First-principles data

| formula | symmetry | functional | hole eff. mass (directional harmonic avg.) [m_e] |
|---|---|---|---|
| rhombohedral B7NP6 | R3, no. 146 | TASK | 0.322 |